With harmonic transition-state theory on RPBE//rev-vdW-DF2, we obtain for the reaction Co(CH2CHCH2)* → Co(CH2CHCH)* + H* on Al/Co-terminated CoAl(110) (remark: the program warned about an electronic state) a decadic logarithm of the forward rate coefficient in s⁻¹ at 200 °C of 6.4, a decadic logarithm of the forward rate coefficient in s⁻¹ at 300 °C of 7.4 and a decadic logarithm of the forward rate coefficient in s⁻¹ at 400 °C of 8.2.

Calculations on Br in place of one Pd atom 2.3 Å below the Pd(111) surface with r2SCAN+rVV10 on rescaled rev-vdW-DF2 geometries (remark: the same calculation in rev-vdW-DF2 missed its lab check on pure metals) yield a ΔE for host + HBr(g) → host with Br replacing one Pd + ½ H2(g) + Pd(s) of 1.58 eV and a segregation energy relative to the equivalent site 4.5 Å below the surface (negative if this site is favored) of -0.02 eV.

Calculations on the reaction Rh(C2H4)(acac)* → Rh(acac)* + C2H4* on Rh(211) (acac: acetylacetonate) with harmonic transition-state theory on r2SCAN+rVV10//rev-vdW-DF2 (remark: the same calculation in rev-vdW-DF2 missed its lab check on barriers; the slab's lower magnetic state isn't used) yield a decadic logarithm of the forward rate coefficient in s⁻¹ at 200 °C of 8.9, a decadic logarithm of the forward rate coefficient in s⁻¹ at 300 °C of 9.5, a decadic logarithm of the forward rate coefficient in s⁻¹ at 400 °C of 9.9 and a base-10 logarithm of the per-site reverse rate constant in s⁻¹ at 300 °C and unit coverages of 5.6.

Calculations on a Zn atom (bonded to 4 O and 1 H; to 4 O without the defect; 1.82 Å from the defect) at interstitial H (charge -1; as H on metal; nearest metals Ga at 1.7 Å, Zn at 1.8 Å, Zn at 2.6 Å, In at 3.0 Å and Ga at 3.1 Å) in amorphous InGaZnO4 generated with a cooling rate of 270 K/ps with r2SCAN meta-GGA (remark: not checked against measurements; a learned potential made the glass; usually not the lowest form at this charge; without the cell's charged background, about 0.2 eV higher per unit of positive charge; with the core hole its sign may differ) yield an initial-state ΔBE(Zn 1s) vs. the Zn mean in the defect-free film of -0.27 eV and a defect-induced initial-state shift in the Zn 1s binding energy of the same atom of -0.03 eV.

With ωB97M-V//r2SCAN+rVV10, we obtain for the reaction Ge2H6(g) + Cl* → GeH3* + GeH3Cl(g) (exchange with a surface group; the two bonds swap partners) at a surface Si atom on Cl-covered Si(001)-2×1 (2.36 nm² cell) (remark: not checked against measurements) an E_a from the adsorbed state of 2.40 eV and a transition-state energy relative to the separated reactants of 2.13 eV.

With harmonic transition-state theory on RPBE//rev-vdW-DF2, we obtain for the step HCOOH* + F* → HCOO* + HF* on Mo(110) with a preadsorbed F coverage of 7.1 nm⁻² (cell cross-section 1.12 nm^2) (remark: the layer rearranges into a higher form than its reference, and a lower one may exist) a common logarithm of the rate constant of the forward reaction in s⁻¹ per site, at 200 °C and unit coverages of 8.5, a common logarithm of the rate constant of the forward reaction in s⁻¹ per site, at 300 °C and unit coverages of 9.2 and a common logarithm of the rate constant of the forward reaction in s⁻¹ per site, at 400 °C and unit coverages of 9.7.

Calculations on [In(C6H4NO2)(H2O)4]²⁺ dissolved in water (octahedral, singlet, ligand bound by 1 carboxyl O and 1 ring N; ligand, in any protonation state: picolinate) with B3LYP-D4/C-PCM with no outer waters yield a d(In–O_carboxyl) of 2.148 Å, an In–N(ring) bond length of 2.213 Å, a shortest In–O(water) distance of 2.204 Å and a longest In–OH2 bond length of 2.236 Å.

Calculations on a monolayer of NbOBr2 isostructural with NbOI2 (at +4% biaxial strain, in a form with the cell's two metals shifted opposite ways, on the polar form's lattice) with r2SCAN+rVV10 (remark: not checked against measurements) yield an E_rel (reference: polar structure) of 19.77 meV per 8-atom cell.

With PBEsol + Landauer transport, we obtain for hcp Ru (10-12)[1-210] symmetric tilt boundary (remark: the same calculation in r2SCAN missed its lab check) an AR of 0.543 fΩ m², an average electron reflection coefficient of 48.5 % and a Landauer conductance divided by cross-sectional area of 0.8933 ×10¹⁵ S/m².

With optB88-vdW//rev-vdW-DF2, we obtain for the reaction HF* → F* + H* on Al-terminated θ-CuAl2(001) precovered with 10.9 F per nm² (cell cross-section 1.46 nm^2) (remark: not checked against measurements; the surface itself rearranges; the layer rearranges into a lower form than its reference; the layer has a lower arrangement that the search missed; the search may have missed a lower arrangement of the layer; may include a further rebuilding of the surface) a ΔE_rxn (species adsorbed separately) of -1.86 eV.

With HSE06 + Boltzmann transport with a constant mean free path, we obtain for Sc2Ni2In (space group P4/mbm) (r2SCAN structure) (remark: the same calculation in r2SCAN missed its lab check; so anisotropic that a polycrystal's value can lie far from the mean) a weak-field ordinary Hall coefficient at 295 K with the magnetic field along the a axis of -3.00 ×10⁻¹⁰ m³/C, a 295 K low-field ordinary Hall coefficient (B along c, electrons negative, holes positive) of -33.0 ×10⁻¹⁰ m³/C and an ordinary R_H at 295 K (low-field limit, directional average, negative if electron-like) of -13.0 ×10⁻¹⁰ m³/C.

With r2SCAN+rVV10, we obtain for tricarbonyl(1,3-cyclohexadiene)ruthenium adsorbed on bare Cu2O(111) (0.81 intact molecules per nm²) (remark: a bond of the surface opens) an adsorbate net charge from Bader analysis of 0.20 e and a vacuum level shift upon adsorption of -0.79 eV.

Calculations on an ordered monolayer of the thiol C2H6S (R-SH → RS* + ½ H2, R = ethyl) on clean copper (100) surface (coverage 4.51 molecules nm⁻², 2 per surface cell) with rev-vdW-DF2 (remark: not checked against measurements; without the metal adatoms that real thiolates bind) yield a monolayer formation energy per molecule from the uncoated substrate and the vapor (negative values favorable) of -1.53 eV and a grafting energy per unit area from the vapour onto the ungrafted surface (negative = favourable) of -6.9 eV/nm².

With HSE06 ΔSCF on r2SCAN+rVV10 geometries, we obtain for a C atom (in C5H2F6O2; bonded to H and 2 C) of reacted hexafluoroacetylacetone (enol) (turned into C6H5F6O2 (with CH3 from the slab, on Si)) on α-cristobalite SiO2(101) with 2.4 OSiMe3 and 2.4 OH per nm² (coverage 0.61 per nm²) (remark: its lab check passed, but had no case like this; one of several forms of this termination; other products may be lower) a C 1s binding energy (referenced to the vacuum level of the adsorbate-free surface, calibrated to one measured line) of 289.64 eV.

Calculations on a Ga atom (bonded to 5 O; 3.80 Å from the defect) at an O vacancy (charge +2; the missing O was bonded to 3 Ga; nearest metals Ga at 2.3 Å, Ga at 2.4 Å, Ga at 2.7 Å, Ga at 3.0 Å and Ga at 3.3 Å) in a-Ga2O3 with r2SCAN meta-GGA (remark: not checked against measurements; a learned potential made the glass; without the cell's charged background, about 0.2 eV higher per unit of positive charge; with the core hole its sign may differ) yield an initial-state ΔBE(Ga 1s) vs. the Ga mean in the defect-free film of -0.15 eV and a defect-induced initial-state shift in the Ga 1s binding energy of the same atom of -0.03 eV.

Calculations on a free-standing (001) film of 8 cation layers cut from polar orthorhombic (Pca21) HfO2 (polar axis c, with 1 × (F⁻ added on the positive face and O replaced by F on the negative face) per 26 Å² cell) with r2SCAN+rVV10 (remark: not checked against measurements) yield an avg. bond length (cation layer no. 1 from the +P surface) of 2.059 Å, an avg. bond length (cation layer no. 2 from the +P surface) of 2.138 Å, an avg. bond length (cation layer no. 3 from the +P surface) of 2.132 Å, an avg. bond length (cation layer no. 4 from the +P surface) of 2.132 Å, an avg. bond length (cation layer no. 5 from the +P surface) of 2.131 Å and an avg. bond length (cation layer no. 6 from the +P surface) of 2.132 Å.

With r2SCAN+rVV10, we obtain for the reaction Al(C2H5)* + 2 F* → Al vacancy + AlF2(C2H5)(g) at a top Al atom (originally bonded to 5 F) on a-AlF3 (1.39 nm^2 surface supercell) (remark: not checked against measurements; one site of one small amorphous model) an energy change on desorption of the etch product of 4.25 eV.

Calculations on gaseous RhCp(py) (name: (cyclopentadienyl)(pyridine)rhodium) with ωB97X-D3(BJ) yield a center-to-ligand d_min(Rh–C) of 2.206 Å, a largest Rh–C separation between centre and ligand of 2.296 Å, a r(Rh-N) of 2.963 Å and a Cp(centroid)–Rh–N angle of 141 deg.

Calculations on the reaction Al* + 3 F* + 3 Sn(acac)2(g) → Al vacancy + Al(acac)3(g) + 3 SnF(acac)(g) at a top Al atom (originally bonded to 3 F and 3 O) on α-Al2O3(0001) slab with a fluorinated surface holding 10.2 F per nm² (1.37 nm² cell of a rebuilt version of the surface) with ωB97M-V//r2SCAN+rVV10 (remark: r2SCAN+rVV10 missed its lab check on which materials etch; the starting site has a lower form; the surface has many rebuilt forms, and lower ones may exist) yield an overall energy of reaction per atom etched of 2.80 eV.

Calculations on a freestanding 2.34 nm thick membrane with (001) surface orientation, made of titanium disilicide (TiSi2) (space group Fddd, orthorhombic) (a < b < c, 11 atomic layers thick, T = 300 K, transport along [1-10], projected onto atomic spheres) with r2SCAN meta-GGA yield a fraction of the ballistic conductance carried by layer 1 from the top (Ti/Si) of 11.6 %, a fraction of the ballistic conductance carried by layer 2 from the top (Ti/Si) of 6.6 %, a fraction of the ballistic conductance carried by layer 3 from the top (Ti/Si) of 8.3 %, a fraction of the ballistic conductance carried by layer 4 from the top (Ti/Si) of 8.4 %, a fraction of the ballistic conductance carried by layer 5 from the top (Ti/Si) of 8.2 % and a fraction of the ballistic conductance carried by layer 6 from the top (Ti/Si) of 9.3 %.

With DFT (PBEsol), we obtain for perovskite SrTiO3 with 1 In for Ti and 1 Nb for Ti in 4 formula units (lowest arrangement found, stress-free, space group P1, pseudocubic axes a ≤ b ≤ c) (remark: not checked against measurements) a cell length a of 3.963 Å, a unit-cell edge length b of 3.974 Å, a c of 3.988 Å, a formula-unit volume of 62.81 Å³, an average bond angle at anions shared by neighboring octahedra of 163.2 deg and a largest absolute difference between a cell angle and 90° of 0.2 deg.

With DFT-LDA, we obtain for polar Pca2₁ ZrO2 containing Y on 6.25% of cation sites together with compensating O-site vacancies on 1.56% of O sites ((001) thin film, in-plane biaxial strain -3%, one Zr30Y2O63 quasirandom supercell, homogeneous ferroelectric switching with the path passing through the tetragonal polymorph) (remark: the same calculation in r2SCAN+rVV10 missed its lab check; real films switch at far lower fields) a theoretical intrinsic coercivity from the steepest slope of the polarization-reversal path, forward of 11.8 MV/cm and an intrinsic coercive field from max. dE/dP along the path, backward switching of 10.9 MV/cm.

Calculations on an isolated pair of neutral Cr and Cu atoms (lowest electronic state found, relative to the separate atoms) with scalar-relativistic LDA (remark: not checked against measurements) yield an interaction energy ΔE_int at 0.25 Å of 7542.2 eV, an interaction energy ΔE_int at 0.3 Å of 4862.8 eV, an interaction energy ΔE_int at 0.35 Å of 3312.1 eV, an interaction energy ΔE_int at 0.4 Å of 2354.7 eV, an interaction energy ΔE_int at 0.45 Å of 1638.8 eV and an interaction energy ΔE_int at 0.5 Å of 1144.5 eV.

With transition-state theory on optB88-vdW//r2SCAN+rVV10, we obtain for the reaction SiH2(NEt2)2 → SiH(NEt2)2* + H* (SiH2(NEt2)2 = bis(diethylamino)silane) at a full inhibitor layer of butanethiol (bound by BuSH → C4H9* + S* + ½ H2; 2.7 per nm²), less one molecule per cell, on pristine W(110) (cell footprint 1.48 nm², gas pressure set to 10 Pa) (remark: not checked against measurements; an unconfirmed saddle; with estimated vibrations) a log10 of the backward rate constant (s⁻¹) at 250 °C of 13.0 and a log10 of the fraction of impinging molecules that react at 250 °C of 0.0.